compound, symmetry, system, theory, remark, result, experiment
ScZnInO4, R3m, -, r2SCAN meta-GGA, -, computed bandgap 2.32 eV, -
Y3LaO6, Cm, "(010) facet, 7.3 Å film", GGA-PBEsol, -, ionisation energy 4.07 eV, -
TiZrN2, P-6m2, "(11-20) facet, 4.6 Å film", GGA-PBEsol, -, average distance from each atom to its closest neighbor 2.008 Å; vertical distance between the film's topmost and bottommost nuclei 3.023 Å; minimum atomic pair distance r_min 1.924 Å, -
In2CdSe2S2, C2, -, r2SCAN meta-GGA, -, directionally averaged hole effective mass (harmonic mean) 0.409 m_0; mixing enthalpy with respect to I-4 CdIn2Se4 and I-4 CdIn2S4 2.602 meV per atom, -
SnGeSb4Te8, P2/m, "sheet, 1 layer", DFT-LDA, doubtful: it includes the strain energy of another functional's geometry, ΔE_f -0.07 eV atom⁻¹, -
TiPtPb, F-43m, -, GGA-PBEsol, -, lattice parameter a 6.258 Å; D_calc 12.20 g cm⁻³; average distance from each atom to its closest neighbor 2.710 Å; mean nearest-neighbour (NN) distance of lead for a coordination number of 4 2.710 Å, -
SnSi3, P3m1, -, GGA-PBEsol, -, mean density of states in a window of roughly ±0.4 eV centred on E_F 0.078 states/eV per atom, -
B1 zirconium nitride, -, "(110) facet, 14.5 Å film", GGA-PBE, -, WF 2.71 eV, ZrN (Fm-3m): work function 3.9 eV
ilmenite-type magnesium metastannate, -, "(11-20) facet, 10.6 Å film", GGA-PBEsol, -, electron affinity 5.42 eV, -
ZnTiTe4, P2/m, -, DFT-LDA, -, mean density of states in a window of roughly ±0.2 eV centred on E_F 0.426 states/eV per atom, -
Pt3Pd3SiGe2, Pm, -, PET-OMat-S (machine-learned potential), -, V/N 15.4 Å3/atom, -
calcium magnesium silicide, Pnma, -, PBEsol+D3(BJ), doubtful: it includes the strain energy of another functional's geometry, ΔE_f -0.51 eV atom⁻¹, -
NbScSi2, Pmc21, "(010) facet, 5.2 Å film", DFT-LDA, -, computed bandgap 0.00 eV, -
SnTaS2, P63/mmc, "neutral O interstitial defect, 32-atom cell, from the pure elements", SevenNet-l3i5 (machine-learned potential), -, formation energy -2.02 eV, -
InAl5Sb6, P31m, "(10-10) facet, 6.5 Å film", PBE+D4, -, ionisation energy 5.04 eV, -
SnGe, P-3m1, "neutral B interstitial, 36-atom cell", DFT-LDA, -, maximum host-atom displacement Δr_max 0.634 Å, -
TaW3Mo, Fmm2, -, GGA-PBEsol, -, mean density of states in a window of roughly ±0.2 eV centred on E_F 0.423 states/eV per atom; VRH shear modulus G 130.6 GPa; E_Hill 340.6 GPa; VRH Poisson's ratio 0.304; aggregate compressional wave velocity V_P 5.184 km/s; v_t (polycrystal) 2.752 km/s, -
CoAgCu, P3m1, "Mn substituting for Co, 11.1% Mn", r2SCAN meta-GGA, not the ground state, mean density of states in a window of roughly ±0.4 eV centred on E_F 0.495 states/eV per atom; spin polarization near E_F -54.49 %; total magnetization of the cell 18.39 μ_B; largest local magnetic moment (spin contribution) 3.800 μ_B, -
Ge2Sb2Se5, -, "neutral Sb-on-Ge antisite defect in a sheet, 36-atom cell", r2SCAN meta-GGA, -, WF 4.22 eV, -
titanium trisulfide, -, "neutral Ti-site vacancy in a sheet, 32-atom cell", HSE06 hybrid DFT, doubtful, ionisation energy 5.42 eV, -
PbAs2Se2Te2, R-3m, -, HSEsol, -, computed bandgap 0.49 eV, -
NbTaP2O10, P4mm, -, r2SCAN meta-GGA, doubtful, directionally averaged hole effective mass (harmonic mean) 1.893 m_0, -
Ruddlesden-Popper Sr2ZrO4, I4/mmm, -, HSE06@PBE, -, computed bandgap 5.13 eV, -
MoSi2, Fmmm, "neutral Mo-on-Si antisite, under +0.75% of biaxial strain in the (110) plane, 27-atom cell, Si-rich", GGA-PBE, -, formation energy 5.06 eV, -